Formula & Method & Elastic stiffness constant C$_{33}$ [GPa] & Elastic stiffness constant C$_{44}$ [GPa] & Elastic stiffness constant C$_{66}$ [GPa] \\
\hline
α-AlO(OH) & RPBE & 206 & 86.1 & 110 \\